First-principles data

1. BeCd$_3$S$_3$Te (P3m1): PET-OMAD-S (machine-learned potential) incompressibility 56 GPa
2. KHI$_2$ (I4/mcm): PBEsol incompressibility 11 GPa
3. GaYCO (P6$_3$mc): PBEsol incompressibility 156 GPa
4. AlCuNiZr (P6$_3$mc): PET-OMat-S (machine-learned potential) incompressibility 134 GPa